Calculated properties

2H-copper(I) aluminate, substitutional chlorine on the oxygen site (Cl(O)), in the growth that favours it most by r2SCAN with HSE06 band edges (remark: further charges may be stable) => formation energy with Fermi level at valence band top (charge +1) 2.76 eV